First-principles data

Compound  Space group  Case  Functional  Remark  Result
cubic Y2O3  Ia-3  interstitial Ti  DFT-r2SCAN  this charge state isn't settled; may be far off, from a poor partition  Q_Bader(Ti), q = -1 1.11 e; Q_Bader(Ti), q = -2 1.10 e; Q_Bader(Ti), q = -3 1.12 e
reaction MoCp(CO)2* → MoCp(CO)* + CO* on Mo(111)  -  -  r2SCAN+rVV10//rev-vdW-DF2  the same calculation in rev-vdW-DF2 missed its lab check; the saddle has no imaginary mode on a rigid slab  activation barrier relative to the adsorbed reactant 0.33 eV
elementary step *SiCl3N(C(CH3)(NCH(CH3)2))(CH(CH3)2) → *SiCl3 + *iPr-amd on the Si termination of NiSi2(111)  -  iPr-amd: N,N'-diisopropylacetamidinate  optB88-vdW//rev-vdW-DF2  the same calculation in rev-vdW-DF2 missed its lab check; the saddle is mainly another motion than the bond's breaking  TS energy vs. gas-phase reactant 0.19 eV
Sn-doped tetragonal Hf0.5Zr0.5O2 (P42/nmc) with 6.25% of the cation sites substituted  -  fully relaxed, single Hf15Zr15Sn2O64 SQS  DFT-r2SCAN  not checked against measurements; the tetragonal cell has distorted in this method  shortest pseudocubic lattice parameter 5.087 Å; intermediate edge length of the pseudocubic cell 5.092 Å; longest cell edge in the pseudocubic setting 5.246 Å
HfN  Fm-3m, #225  vacancy-assisted Al migration, Hf-site substitutional–vacancy pair, vacancy also on the Hf site  DFT-r2SCAN  not checked against measurements  solute–vacancy binding energy (positive = attractive) 0.27 eV
amorphous 1:1:4 indium-gallium-zinc oxide  -  Zn atom (bonded to 4 O; 3.73 Å from the defect) (the higher in coupling of 2 such) at an O vacancy holding one H (charge +1; as H on metal; the missing O was bonded to 4 Zn; nearest metals Zn at 2.0 Å, Zn at 2.0 Å, Zn at 2.0 Å, Zn at 3.0 Å and Zn at 3.4 Å)  DFT-r2SCAN  such values missed their lab check; a learned potential made the glass  ⁶⁷Zn NMR quadrupolar coupling parameter C_Q 17.1 MHz; quadrupolar asymmetry parameter ηQ 0.52
SiF3-OB(OH)2 + HF + H3O⁺ reaction in water (Si-O cleavage, borosilicate glass cluster model)  -  3 extra explicit H2O, [preassociated etchant] = 1 M, associative mechanism  B3LYP-D4/C-PCM  this method missed its lab check  free energy rise between the two structures that determine the ωB97M-V barrier (25 °C) 38.6 kJ mol⁻¹
free pair of neutral krypton and ruthenium atoms  -  state: lowest found, energy reference: free atoms  scalar-relativistic r2SCAN  not checked against measurements; the basis may hold a barely bound electron too tightly  pair interaction energy at an interatomic distance of 0.35 Å 6523.1 eV